BaLi2P2 (space group I4/mmm, #139) by PET-MAD-S 1.6 (machine-learned potential) -> formation energy per atom -1.0 eV per atom
Zn2Ni2NbTi (space group P-3m1, #164) by PET-OMat-S (machine-learned potential) -> formation energy per atom -0.3 eV per atom
Al3GaP2Sb2 (space group P-4m2, #115) by r²SCAN+D4+SOC -> formation energy per atom -0.4 eV per atom
GaAuSe2 (space group P42/m, #84) by LDA (remark: doubtful: it relaxed to a cell whose proportions differ from the given one's by over 8%) -> formation energy per atom -0.3 eV per atom
Rh3La2Ge (space group R-3m, #166) by PET-OMat-S (machine-learned potential) -> formation energy per atom -0.8 eV per atom
ZrIrIn5 (space group P4/mmm) by mBEEF (remark: doubtful: it includes the strain energy of another functional's geometry) -> formation energy per atom -0.3 eV per atom
NbTaNa2O6 (space group Imm2, #44) by MS0 (remark: doubtful: it includes the strain energy of another functional's geometry) -> formation energy per atom -2.7 eV per atom
Zr3S3SeTe2 (space group Cm, #8) by r²SCAN+D3(BJ) -> formation energy per atom -1.4 eV per atom
Bi2Na (space group Fd-3m, #227) by r2SCAN (remark: doubtful) -> formation energy per atom -0.1 eV per atom
V4C2AsSe (space group P-6m2, #187) by AM05 (remark: doubtful: it includes the strain energy of another functional's geometry) -> formation energy per atom -0.6 eV per atom
NaAcPb2Se2S2 (space group Imm2) by r²SCAN+rVV10 -> formation energy per atom -1.4 eV per atom
PbHg2ZnTe4 (space group Pmm2) by rVV10 -> formation energy per atom -0.1 eV per atom